First-principles data

crystal & system & functional & remark & avg. bond length (stretching bonds) [angstrom] \\
\hline
Q³ α-cristobalite SiO2(101) surface (4.9 SiOH nm⁻²) & band of the O-H stretch of weakly hydrogen-bonded OH bonded to Si (the higher in wavenumber of 2 such; one mode per cell) at the reacting site after the step Hf-O-H* + AlMe3 → Hf-O-AlMe2* + CH4 (earlier: HfCl4 binds at O-H and loses Cl as HCl, then H2O replaces the grafted group's Cl with OH, releasing HCl (three times)), 1.6 nm² supercell & GGA-PBEsol & the product may have lower forms & 0.975 \\